DFT results

According to SOGGA, an AgAu5(100) slab in Cmmm (12.4 Å thick) has an electronic density of states near the Fermi level (within about 0.2 eV) of 0.283 states/eV per atom.

At the MS1 level, PdMoHf2 in P4/mmm shows an electronic density of states near the Fermi level (within about 0.2 eV) of 0.632 states/eV per atom and a Fermi-surface average of v_F of 4.196 10⁵ m/s.

At the MS-PBEl level, ordered Sr2.5Ca0.5Zn2 in P4/mmm shows an electronic density of states near the Fermi level (within about 0.2 eV) of 0.817 states/eV per atom.

According to rMS-RPBEl, an Ag2Mg5Ca(100) slab in Immm (7.2 Å thick) has an electronic density of states near the Fermi level (within about 0.2 eV) of 0.563 states/eV per atom.